Computed values

Compound & Space group & System & Method & Remark & Result \\
\hline
AlN & - & Li–Li complex (Li_Al–Li_Al), spin-1/2 center with charge -1 and roughly C1 symmetry & DD-PBE0 on HSE06 geometries & the ground state is unsure & combined contribution of all aluminum atoms to the net spin magnetisation 0.04 electrons; combined contribution of all lithium atoms to the net spin magnetisation 0.05 electrons; combined contribution of all nitrogen atoms to the net spin magnetisation 0.91 electrons \\
alpha-Al2O3 & R-3c & C on Al's site next to Ca on Al's site, charge -3, spin 1/2, about C1 symmetry & PBEsol on HSE06 geometries & - & combined contribution of all aluminum atoms to the net spin magnetisation 0.05 electrons; combined contribution of all carbon atoms to the net spin magnetisation 0.69 electrons; combined contribution of all calcium atoms to the net spin magnetisation 0.00 electrons; combined contribution of all oxygen atoms to the net spin magnetisation 0.25 electrons \\
HfZrO4 & Pc & Al on Zr's site next to F on O's site, polar orthorhombic phase, Hf and Zr in alternate (001) planes, charge +1, spin 1/2, on the O site with 2 Hf and 1 Zr at a mean 2.11 Å, about C1 symmetry & PBEsol on HSE06 geometries & a lower, rearranged state exists & combined contribution of all aluminum atoms to the net spin magnetisation -0.01 electrons; combined contribution of all fluorine atoms to the net spin magnetisation 0.00 electrons; combined contribution of all hafnium atoms to the net spin magnetisation -0.01 electrons; combined contribution of all oxygen atoms to the net spin magnetisation 1.02 electrons; combined contribution of all zirconium atoms to the net spin magnetisation 0.00 electrons \\